First-principles data

When the band of the Si-Si stretch of SiH bonded to two Cl and Si (mixed with the motion of the slab's own bonds; symmetric Si-Cl stretch of Cl bonded to Si; one mode per cell) at the reacting site after the step SiH2Cl2(g) → SiHCl2* + H* (at the two atoms of one dimer (bare Si and bare Si)) on bare silicon (001) surface with a 2×1 reconstruction (cell covering 2.4 square nanometres) is calculated with GGA-PBEsol (remark: not checked against measurements; the product may have lower forms; rough, from few k-points), the infrared intensity (per cell, summed over both in-plane directions) is 2.3 km/mol. When the band of the bend of CH bonded to two C and Hf (mixed with the C-C stretch of CH bonded to two C and Hf; the highest in wavenumber of 5 such; 2 modes per cell) at the reacting site before the step O-H* + O-Hf(C5H5)(NMe2)2* → (O)2Hf(C5H5)(NMe2)* + HNMe2 (earlier: HfCp(NMe2)3 binds at O-H and loses NMe2 as HNMe2) on amorphous SiO2 with a surface OH density of 4.1 nm⁻² (cell covering 1.5 square nanometres) is calculated with GGA-PBEsol (remark: not checked against measurements; one small patch, and a learned potential made the glass; rough, from few k-points), the infrared intensity (per cell, summed over both in-plane directions) is 6.5 km/mol.